Computed values

Calculations on a vanadium atom occupying a gallium lattice site in α-gallium oxide [R-3c] with DD-RSH-CAM yield a distance from the V atom to its nearest neighbour, O (charge +2) of 1.72 Å, a displacement of the V atom from the lattice site (charge +2) of 0.00 Å, a distance from the V atom to its nearest neighbour, O (charge +1) of 1.76 Å, a displacement of the V atom from the lattice site (charge +1) of 0.07 Å, a distance from the V atom to its nearest neighbour, O (charge 0) of 1.97 Å and a displacement of the V atom from the lattice site (charge 0) of 0.03 Å.
With HSE06, we obtain for a vanadium atom occupying a strontium lattice site in tausonite (strontium titanate) a distance from the V atom to its nearest neighbour, O (charge +3) of 1.73 Å, a displacement of the V atom from the lattice site (charge +3) of 1.00 Å, a distance from the V atom to its nearest neighbour, O (charge +2) of 1.73 Å, a displacement of the V atom from the lattice site (charge +2) of 1.11 Å, a distance from the V atom to its nearest neighbour, O (charge +1) of 1.95 Å and a displacement of the V atom from the lattice site (charge +1) of 0.94 Å.